formula	symmetry	theory	remark	CBM effective mass [m_0]
YLuAl2O6	R-3	DFT-r2SCAN	-	0.46
Cs3RbBr8	Cm	DFT-r2SCAN	doubtful	1.17
InGa2Al2Sb5	Cm	r²SCAN+rVV10+SOC	doubtful	0.14
CaGa2SiP3N	Cm	DFT-PBEsol	-	0.18
Cs5AuI4	I4/mmm	DFT-r2SCAN	-	0.59
YAgSe2	P2/m	DFT-r2SCAN	-	0.57
LuHBr2	P63/mmc	DFT (LDA)	-	0.74
SrSiAs2	I-42d	DFT (LDA)	-	0.37
AuAlSe2	P42/m	vdW-DF2	-	2.05
PtS6F2	C2/m	rVV10	-	1.11
Al4BP5	R3m	DFT-r2SCAN	-	0.21
B4P2AsSb	Amm2	DFT-r2SCAN	-	0.30